At the HSE06 level, ScV₂O₆ (Cm) (temperature: 300) (remark: without scattering by spins) shows a lattice thermal conductivity (LTC) along the highest-LTC direction, HSE06-BTE, 300 K of 3.49 W/m·K, an average isotopically pure lattice thermal conductivity at 300 K (BTE, HSE06) of 2.77 W/m·K, a lattice thermal conductivity along the a axis at 300 K from the Boltzmann transport equation with HSE06 of 2.38 W/m·K, a lattice thermal conductivity along the b axis at 300 K from the Boltzmann transport equation with HSE06 of 3.06 W/m·K and a κL along c at 300 K (HSE06, phonon BTE) of 3.09 W/m·K.
According to HSE06, SrZnAsF (P4/nmm) has a lattice thermal conductivity (LTC) along the highest-LTC direction, HSE06-BTE, 300 K of 4.47 W/m·K.
According to HSE06, barium zinc oxysulfide (Cmcm) has a lattice thermal conductivity (LTC) along the highest-LTC direction, HSE06-BTE, 300 K of 3.15 W/m·K.
According to HSE06, AgAl₃As₂Te₂ (P-4m2) (temperature: 300) has a lattice thermal conductivity (LTC) along the highest-LTC direction, HSE06-BTE, 300 K of 4.33 W/m·K, an average isotopically pure lattice thermal conductivity at 300 K (BTE, HSE06) of 3.41 W/m·K, a four-phonon scattering rate normalized to the total rate for heat-carrying phonons at 300 K (BTE at the HSE06 level) of 19.3 %, a cutoff MFP giving half of the total lattice thermal conductivity at 300 K by the BTE with the HSE06 hybrid functional of 22.1 nm, a lattice thermal conductivity along the a axis at 300 K from the Boltzmann transport equation with HSE06 of 4.33 W/m·K and a lattice thermal conductivity along the b axis at 300 K from the Boltzmann transport equation with HSE06 of 4.33 W/m·K.
At the HSE06 level, Ba₄PdO₆ (R-3c) (temperature: 300) shows a lattice thermal conductivity (LTC) along the highest-LTC direction, HSE06-BTE, 300 K of 3.08 W/m·K, an average isotopically pure lattice thermal conductivity at 300 K (BTE, HSE06) of 2.69 W/m·K, a four-phonon scattering rate normalized to the total rate for heat-carrying phonons at 300 K (BTE at the HSE06 level) of 5.9 %, a cutoff MFP giving half of the total lattice thermal conductivity at 300 K by the BTE with the HSE06 hybrid functional of 17.1 nm, a lattice thermal conductivity along the a axis at 300 K from the Boltzmann transport equation with HSE06 of 2.48 W/m·K and a lattice thermal conductivity along the b axis at 300 K from the Boltzmann transport equation with HSE06 of 2.48 W/m·K.
At the HSE06 level, CuZn2GaTe4 (I-42m) shows a lattice thermal conductivity (LTC) along the highest-LTC direction, HSE06-BTE, 300 K of 10.90 W/m·K.
At the HSE06 level, InGa₂N₃ (Cmc2₁) shows a lattice thermal conductivity (LTC) along the highest-LTC direction, HSE06-BTE, 300 K of 74.26 W/m·K.
According to HSE06, Lu₂MgTe₄ (Fd-3m) has a lattice thermal conductivity (LTC) along the highest-LTC direction, HSE06-BTE, 300 K of 3.55 W/m·K.